unmodified (10-10) surface of B4-type (wurtzite) ZnO, ligand transfer O* + SiF4 → O-SiF3* + F*, which hands F to a top Zn atom (originally bonded to 3 O), surface area of 1.34 nm² per cell
functional: transition-state theory on RPBE//r2SCAN+rVV10
remark: not checked against measurements; a higher saddle may lie on the way; the saddle covers only a later part of the step
log10 of the rate coefficient in s⁻¹ for crossing the activation barrier from the adsorbed state, 150 °C: 8.8
log10 of the rate coefficient in s⁻¹ for crossing the activation barrier from the adsorbed state, 250 °C: 9.6
log10 of the rate coefficient in s⁻¹ for crossing the activation barrier from the adsorbed state, 350 °C: 10.2

monoclinic HfO2 (space group P21/c), N–Cu complex (N_O–Cu_i), charge +1, spin 1/2, on the O site with 3 Hf at a mean 2.08 Å, about C1 symmetry, nucleus: N with 1 Cu at 1.90 Å and 3 Hf at 2.09 to 2.14 Å, part of the defect, 1.9 Å from the atom with the most spin
functional: DFT-HSE06
¹⁴N Fermi contact hyperfine constant: 9.23 MHz
¹⁴N dipolar HFCC A_dip (A∥ = A_iso + 2A_dip): 7.00 MHz
¹⁴N NQCC: 2.83 MHz
η_EFG: 0.12
site spin magnetisation (Voronoi-cell integration): 0.137 electrons
s-projected spin magnetization within the atom's PAW sphere: 0.005 electrons

amorphous In-Zn oxide (In:Zn = 2:1), O atom (bonded to 3 In and 1 Zn; 2.27 Å from the defect) at interstitial H (charge +1; as a hydroxyl; nearest metals Zn at 2.4 Å, In at 2.6 Å, Zn at 2.8 Å, In at 2.9 Å and In at 2.9 Å)
functional: HSE06 on r2SCAN geometries
remark: such values missed their lab check; a learned potential made the glass
¹⁷O QCC (C_Q): 2.18 MHz

Rh (space group Fm-3m), cleavage through a sheet of Fe on Rh sites in the (111) plane, 4.0 Fe per nm² or 1 per 4 primitive cells of the plane, neutral cell, cut between atomic planes 2.19 Å apart
functional: DFT-r2SCAN
remark: r2SCAN probably overstates the clean faces' magnetism
unrelaxed separation energy at an opening displacement of 0.25 Å: 0.425 J m⁻²
unrelaxed separation energy at an opening displacement of 0.45 Å: 1.064 J m⁻²
unrelaxed separation energy at an opening displacement of 0.65 Å: 1.731 J m⁻²
unrelaxed separation energy at an opening displacement of 0.9 Å: 2.470 J m⁻²
unrelaxed separation energy at an opening displacement of 1.4 Å: 3.509 J m⁻²
unrelaxed separation energy at an opening displacement of 2.2 Å: 4.259 J m⁻²